Computed values

Task: estimate the r²SCAN+rVV10 result for triclinic AuBrO₃Se (P-1, #2).
Answer: mean longitudinal optical phonon energy ħω_LO 45 meV

Q: What does DFT (LDA) give for the (11-22) surface of Nb5Ga4 (P63/mcm)?
A: The work function φ is 4.60 eV.

Task: estimate the HSE06, as a correction to r²SCAN+rVV10 result for the (0001) facet of trigonal MnO₆Sb₂ (P-31m, #162).
Answer: ionization potential from the HSE06 hybrid functional 7.19 eV and EA (HSE06, most stable surface) 4.36 eV

Task: estimate the r²SCAN0 result for Ba16O15Se (Im-3m).
Answer: formation energy -2.68 eV atom⁻¹

Q: What does DFT-r2SCAN give for orthorhombic BaCaO₆Pd₃Sr (Fmmm, #69) (nonmagnetic calculation)?
A: The theoretical density is 6.28 g/cc and the cohesive energy E_c is 4.81 eV atom⁻¹.

Task: estimate the DFT-r2SCAN result for the (110) surface of ZrTaN (P4/nmm) (remark: on (110), next to Ta and Zr).
Answer: dissociative chemisorption energy of H₂ with fragments on neighbouring sites at the r²SCAN level -2.33 eV

Task: estimate the r²SCAN+U result for Ca16Cr15AsO48 (P-1).
Answer: formation energy -2.63 eV atom⁻¹

Task: estimate the r²SCAN+rVV10 result for wurtz-stannite Cu₂HgS₄Si.
Answer: cell volume per atom 18.9 A^3/atom

Q: What does DFT-r2SCAN give for the (100) surface of MnCoAl5 (Cmcm)?
A: The γ_surf is 1.52 J/m2.

Task: estimate the DD-r²SCANH with spin-orbit coupling result for monoclinic AlGa₂InO₆ (C2/c, #15).
Answer: calculated E_gap 5.21 eV

Task: estimate the r²SCAN+rVV10 result for cubic CuGaSr (P2₁3, #198).
Answer: modulus of rigidity 18 GPa and Young's modulus E 49 GPa

Q: What does DFT-r2SCAN give for Ba3CeRu2O9 (P63/mmc)?
A: The theoretical density is 6.74 g/cc, the energy relative to the most stable decomposition products is 0 meV per atom and the cohesive energy E_c is 5.74 eV atom⁻¹.